Calculations on the gas-phase ligand exchange Cu(Me-amd) + BH3 → CuH + BH2N(C(CH3)(NCH3))(CH3) (Me-amd: N,N'-dimethylacetamidinate) with PW6B95-D3(BJ)//ωB97X-D3(BJ) (remark: not checked against measurements) yield a ΔH of reaction at 298 K of -109.1 kJ/mol.
With ωB97M-V//ωB97X-D3(BJ), we obtain for gaseous MoCl⁻ (anion of: molybdenum monochloride) (remark: a ground state's spin is unsure) a 2S+1 (ground state) of 7.
With transition-state theory on r2SCAN+rVV10 (no better than guessing on published processes), we obtain for the initial uptake of bis(ethylcyclopentadienyl)ruthenium after the inhibitor 3-hexyne (100 Pa; a layer with a one-molecule gap in each cell wherever it stays) on clean Ru(0001) compared with amorphous Ta2O5 with an OH density of 4.7 nm⁻² (under 10 Pa of precursor) (remark: this method missed its lab check on sticking probabilities; first steps on ideal surfaces, not a film's selectivity; one patch of a glass that a learned potential made; the slab has a lower form; this approach missed its lab check on selectivity; uptake on Ru(0001) is rough) a base-10 logarithm of the uptake rate on Ru(0001) relative to Ta2O5 at 250 °C of 4.0 and a base-10 logarithm of the uptake rate on Ru(0001) relative to Ta2O5 at 350 °C of 3.4.
With r2SCAN+rVV10, we obtain for an unsupported w-GaN(10-10) film (P6_3mc, 6 cation layers) (2×1 surface unit cell, area 33 Å², NH3 adsorbed on both sides, 1 on each) (remark: not checked against measurements) an effective coordination number in cation layer 1 from the surface, averaged over both faces of 3.7, an effective coordination number in cation layer 2 from the surface, averaged over both faces of 4.0 and an effective coordination number in cation layer 3 from the surface, averaged over both faces of 4.0.
With ωB97M-V//ωB97X-D3(BJ), we obtain for the gas-phase electron-impact dissociative ionization MoBr5 + e⁻ → Br⁺ + MoBr4 + 2e⁻ (remark: not checked against measurements) an E_th (thermochemical, 0 K) of 12.67 eV.
Calculations on SrTiO3 perovskite (2 Nd_Sr + 1 Sr vacancy per 4 f.u.) (lowest-energy configuration found, zero stress, space group Cm, pseudocubic axes with a ≤ b ≤ c) with r2SCAN+rVV10 (remark: not checked against measurements; the cell is polar, so this may be a frozen ferroelectric's response; omits the quantum motion that keeps real SrTiO3 non-polar; includes local shifts around the defects) yield a point-charge polarization with formal ionic charges of 7.9 μC cm⁻².
With GGA-PBEsol, we obtain for Ca/Ti co-substituted wurtzite AlN with cation-site fractions of 8.33% Ca and 8.33% Ti ((0001) thin film under -3% biaxial strain, one quasirandom Al40Ca4Ti4N48 supercell, monodomain state) (remark: the same calculation in r2SCAN+rVV10 missed its lab check) a d33,f (clamped film, out-of-plane) of 3.24 pm/V.
Calculations on an intermediate of the gas-phase reaction Ru(C2H5)Cp(CO)2 + SiCl(OSiH3)3 → RuCpCl(CO)2 + Si(OSiH3)3(CH2CH3) (singlet, whose only reacting bonds are the old Ru-C and the new Si-C; second reactant: a molecular model of a chloride; surface modeled: silica) with ωB97M-V//ωB97X-D3(BJ) (remark: not checked against measurements) yield an enthalpy at 298 K with respect to the infinitely separated reactants of 101.8 kJ/mol.
Calculations on one triplet O2 molecule in hydrogenated amorphous silicon carbide (SiC:H) with 42% H (modelled as Si40C44H60) (at one cell's bottleneck, centred 1.46 Å from the nearest atom of the undisturbed glass, closest contact O to H 2.11 Å) with transition-state theory on r2SCAN+rVV10 (remark: not checked against measurements; the glass is a bond-switching model; the search can miss sites where the gas takes an electron or reacts; the gas is partly an ion, which semilocal DFT favours; another electronic state may be lower; uncertain by an order of magnitude or more; a real film may be far more permeable) yield a log10 of that cell's dilute-gas permeability in mol/(m s Pa) at 25 °C of -42.2, a log10 of that cell's dilute-gas permeability in mol/(m s Pa) at 200 °C of -32.3 and a log10 of that cell's dilute-gas permeability in mol/(m s Pa) at 400 °C of -27.3.
Calculations on an N atom (in N2; bonded to N, and to Cu of the surface) of reacted N2O (split into N2 (on Cu) and O (on Cu)) on bare Cu(111) (coverage 1.14 per nm²) with r2SCAN on r2SCAN+rVV10 geometries (remark: other products may be lower) yield an atoms-in-molecules (AIM) charge on N in the ground state of -0.40 e, a net Bader charge of the core-ionized nitrogen atom, core-hole charge included of -0.80 e and an adsorbate's uptake of Bader electrons in response to core ionisation (overstates the charge transfer) of 0.95.
With transition-state theory on r2SCAN+rVV10, we obtain for the reaction Ru(EtCp)2 → C14H17Ru* + H* (by C-H scission; Ru(EtCp)2 = bis(ethylcyclopentadienyl)ruthenium) at a full inhibitor layer of aniline (bound by aniline → C6H6N* + ½ H2; 2.0 per nm²) on clean Co(0001) surface (1.47 nm² supercell, gas pressure 10 Pa) (remark: not checked against measurements; assumes that the H is carried off; the inhibitors move aside, over an unknown barrier; with estimated vibrations) a lg(r_net / s⁻¹) per site, competing pathways excluded, T = 150 °C of -5.8, a lg(r_net / s⁻¹) per site, competing pathways excluded, T = 250 °C of -5.0 and a lg(r_net / s⁻¹) per site, competing pathways excluded, T = 350 °C of -4.3.
With optB88-vdW//rev-vdW-DF2, we obtain for Ta(CH3)2* → Ta(CH3)* + CH3* on the N-terminated ε-TaN(10-11) surface (remark: the same calculation in rev-vdW-DF2 missed its lab check) a barrier height from the adsorbed reactant to the transition state of 0.70 eV.